First-principles data

Q: What does r²SCAN on HSE06 geometries give for La on Al's site next to Y on Al's site in alpha-Al2O3 [R-3c] (charge -1, spin 1/2, about C1 symmetry, nucleus: O with 2 Al at 1.78 to 1.93 Å, 1 Y at 2.08 Å and 1 La at 2.34 Å, 2.08 Å from the atom with the most spin)?
A: The ¹⁷O nuclear quadrupole coupling e²Qq/h is -4.28 MHz and the Voronoi atomic spin population ρ is 0.064 electrons.